Calculated properties

| crystal | symmetry | theory | result |
|---|---|---|---|
| discandium trisulfide | P-3m1 | r2SCAN+rVV10 | Sc 3d electron count per atom (filled states) 1.6; S 3p electron count per atom (filled states) 4.8; occupied S 3p band centre relative to the VBM -2.07 eV |
| CaPtCuGe2 | I-4m2 | r2SCAN | Ge 4p electron count per atom (filled states) 3.3; occupied Ge 4p band centre relative to E_F -3.54 eV |